Simulation summary

Calculations on the C-H pair (interstitial C and interstitial H) in Ir [Fm-3m] (108-site supercell, 2.88 Å apart, sharing 2 host neighbours, C beside 6 Ir, H beside 6 Ir) with PBEsol on rescaled r²SCAN geometries (remark: not checked against measurements) yield a binding energy (positive if they attract) of -0.026 eV.